According to r²SCAN+U+rVV10, Fe3Sb7O14Br2 (R3) has a ρ of 4.93 g cm⁻³ and an energy above the convex hull of competing phases of 189 meV atom⁻¹.